DFT results

Within PET-OMat-S+D3(BJ) (machine-learned potential), HgGa<sub>2</sub>SSe<sub>3</sub> in #1 is found to have a V/N of 24.8 Å³/atom.
Within PBEsol, BaAu<sub>2</sub>Si in #194 is found to have a calculated energy gap of 0.00 eV.